r2SCAN meta-GGA predicts that a Zr self-interstitial in monoclinic zirconia (charge state +2) (remark: such values missed their lab check) has an initial-state chemical shift of the oxygen 1s binding energy, referenced to the perfect host, for the atom with the 3rd highest value among 3 distinct kinds located 2.1 Å from the centre of the defect of 0.48 eV, an O 1s BE shift vs. defect-free bulk in the initial-state approximation (single atom 2.1 Å from the defect centre, 2nd highest in value of 3 environments at this distance) of 0.75 eV, an initial-state O 1s ΔBE referenced to the defect-free host (1 atom, distance to defect center 2.1 Å, algebraic maximum over 3 nonequivalent sites at that distance) of 0.87 eV, an initial-state ΔE_B(O 1s), defective minus perfect crystal, for a single atom 2.2 Å from the defect centre (lower signed value of 2 site types there) of 0.58 eV, an initial-state O 1s core-level binding energy shift relative to the pristine crystal for an atom 2.2 Å from the defect center (higher value of 2 inequivalent site types at that distance) of 0.79 eV and an initial-state ΔE_B(O 1s), defective minus perfect crystal, for a single atom 2.5 Å from the defect centre (lower signed value of 2 site types there) of 0.51 eV.
r2SCAN meta-GGA gives a B dopant on a Si site paired with a F dopant on an O site in low quartz (silica) (charge state 0) (remark: such values missed their lab check) an initial-state ΔBE(O 1s) vs. defect-free crystal (single atom at r = 1.8 Å from defect center) of -0.08 eV, an initial-state ΔE_B(O 1s), defective minus perfect crystal, for a single atom 1.9 Å from the defect centre (lower signed value of 2 site types there) of -0.10 eV, an initial-state O 1s core-level binding energy shift relative to the pristine crystal for an atom 1.9 Å from the defect center (higher value of 2 inequivalent site types at that distance) of -0.04 eV, an initial-state ΔBE(Si 2p) vs. defect-free crystal (single atom at r = 2.6 Å from defect center) of 0.30 eV, an initial-state ΔBE(Si 2p) vs. defect-free crystal (single atom at r = 3.0 Å from defect center) of 0.04 eV and an initial-state ΔBE(O 1s) vs. defect-free crystal (single atom at r = 3.1 Å from defect center) of 0.17 eV.
r2SCAN meta-GGA gives interstitial O in alpha-Al2O3 (R-3c) (charge 0) (remark: such values missed their lab check) an initial-state ΔE_B(O 1s), defective minus perfect crystal, for a single atom 2.6 Å from the defect centre (lower signed value of 2 site types there) of 0.00 eV, an initial-state O 1s core-level binding energy shift relative to the pristine crystal for an atom 2.6 Å from the defect center (higher value of 2 inequivalent site types at that distance) of 0.19 eV, an initial-state ΔBE(O 1s) vs. defect-free crystal (single atom at r = 2.8 Å from defect center) of 0.19 eV, an initial-state ΔBE(O 1s) vs. defect-free crystal (single atom at r = 3.0 Å from defect center) of 0.04 eV and an initial-state ΔBE(O 1s) vs. defect-free crystal (single atom at r = 3.2 Å from defect center) of -0.15 eV.
r2SCAN meta-GGA predicts that a C dopant on an O site paired with a Ga self-interstitial in monoclinic gallium oxide (charge state +1, Ga site with 4 O neighbours at 1.84–1.87 Å and O site with 3 Ga neighbours at 1.84–1.94 Å) (remark: such values missed their lab check) has an initial-state O 1s core-level binding energy shift relative to the pristine crystal, averaged over 2 atoms at 2.4 Å from the defect center (lower value of 2 inequivalent site types at that distance) of 0.11 eV, an initial-state O 1s core-level binding energy shift relative to the pristine crystal for an atom 2.4 Å from the defect center (higher value of 2 inequivalent site types at that distance) of 0.32 eV, a ΔE_B(O 1s) relative to the perfect crystal (initial state, mean of 2 atoms 3.1 Å from the defect centre) of 0.98 eV, an initial-state ΔBE(O 1s) vs. defect-free crystal (single atom at r = 3.2 Å from defect center) of 1.03 eV, an initial-state ΔBE(O 1s) vs. defect-free crystal (single atom at r = 3.3 Å from defect center) of 0.11 eV and an initial-state ΔBE(O 1s) vs. defect-free crystal (single atom at r = 3.8 Å from defect center) of -0.22 eV.
r2SCAN meta-GGA gives a La dopant on a Hf site paired with an O vacancy in monoclinic hafnium oxide (P2_1/c, monoclinic) (charge state +1, at the O site coordinated by 3 Hf at 2.04–2.14 Å) (remark: such values missed their lab check) an initial-state ΔBE(O 1s) vs. defect-free crystal (single atom at r = 4.7 Å from defect center) of 0.41 eV and an initial-state ΔBE(O 1s) vs. defect-free crystal (single atom at r = 5.0 Å from defect center) of 0.72 eV.
r2SCAN meta-GGA predicts that Al on Zr's site next to Al on Zr's site in HfZrO4 (Pc) (polar orthorhombic phase, Hf and Zr in alternate (001) planes, charge -2) (remark: such values missed their lab check) has an initial-state O 1s core-level binding energy shift relative to the pristine crystal for an atom 2.8 Å from the defect center (higher value of 2 inequivalent site types at that distance) of -0.32 eV, an initial-state ΔBE(O 1s) vs. defect-free crystal (single atom at r = 2.9 Å from defect center) of -0.57 eV, an initial-state ΔBE(O 1s) vs. defect-free crystal (single atom at r = 3.2 Å from defect center) of -0.39 eV, an initial-state ΔBE(O 1s) vs. defect-free crystal (single atom at r = 3.5 Å from defect center) of -0.24 eV, an initial-state ΔE_B(O 1s), defective minus perfect crystal, for a single atom 3.7 Å from the defect centre (lower signed value of 2 site types there) of -0.50 eV and an initial-state O 1s core-level binding energy shift relative to the pristine crystal for an atom 3.7 Å from the defect center (higher value of 2 inequivalent site types at that distance) of -0.44 eV.
r2SCAN meta-GGA predicts that a Ga self-interstitial in InGaZnO4 (IGZO) (P2/m, monoclinic) (+3 charge state, Ga and Zn arranged in ordered rows) (remark: such values missed their lab check; metastable, as the same atoms form a lower defect) has an initial-state ΔE_B(O 1s), defective minus perfect crystal, for a single atom 1.5 Å from the defect centre (lower signed value of 2 site types there) of 1.28 eV, an initial-state O 1s core-level binding energy shift relative to the pristine crystal for an atom 1.5 Å from the defect center (higher value of 2 inequivalent site types at that distance) of 1.49 eV, an initial-state ΔBE(O 1s) vs. defect-free crystal (single atom at r = 2.1 Å from defect center) of 1.24 eV, an initial-state ΔBE(O 1s) vs. defect-free crystal (single atom at r = 2.7 Å from defect center) of 1.09 eV, an initial-state ΔBE(O 1s) vs. defect-free crystal (single atom at r = 2.9 Å from defect center) of 1.28 eV and an initial-state ΔE_B(O 1s), defective minus perfect crystal, for a single atom 3.0 Å from the defect centre (lower signed value of 2 site types there) of 0.97 eV.